Within GGA-PBE, YSc2InN4 [P4mm, No. 99] is found to have a volume of 13 Å³ per atom.

OsAl2 [I4/mmm, No. 139] (ε_biax = -0.8% in the (001) plane) was studied in PET-OMAD-S (machine-learned potential), where its volume equals 14 Å³ per atom.